First-principles data

When BaLa2Co (No. 164) is calculated with r²SCAN (remark: the magnetic order is undecided), the magnetic moment per atom is 0.13 μ_B/atom.
When the (11-20) surface of SrP (P-62m) is calculated with r2SCAN+rVV10, the surface formation energy is 0.85 J/m2.
When TaNiB2 (No. 62) is calculated with r²SCAN, the formation energy from the elements is -0.67 eV atom⁻¹.
When Nb4V2Si5 (No. 72) is calculated with PBEsol+DMFT at 600 K with a fixed double counting, the spectral weight on magnetic ions normalised to the total at the poorer edge of the DMFT energy gap, assigned 0 if there is no gap or a broad band sets it is 0.00 %.
We ran GGA-PBEsol on TiO (No. 189) and found that its mass per unit volume is 5.27 g/cm³, its formation energy with respect to competing phases is -73 meV per atom and its total density of states (TDOS) at EF is 0.11 per eV per atom. As measured, TiO (cubic, Fm-3m) has a density of 4.917 g/cm³ (298 K, macroscopic density, quenched from 1000 C, vacancy-containing).
When La3Ni4As4 (No. 71) is calculated with the RPA on the bulk modulus (on r2SCAN's orbitals), the B_RPA is 112.1 GPa.
We ran HSE on LiBaP (No. 194) and found that its computed bandgap is 1.69 eV.
When Fe8Co2Ge (No. 12) is calculated with r²SCAN, the elastic shear modulus is 76 GPa and the E is 198 GPa.